DFT results

## CdCo2F6(11-20) surface (P-31m, #162), 10.3 Å film
DFT-PBEsol results
maximum local spin moment: 2.602 Bohr magnetons